Calculated properties

formula	symmetry	theory	remark	energy of mixing from Sr3Mg4La and Sr3Cd4La in the P4/mmm structure [meV/atom]
Sr3MgCd3La intermetallic	I4/mmm	OFR2	doubtful: it includes the strain energy of another functional's geometry	2.148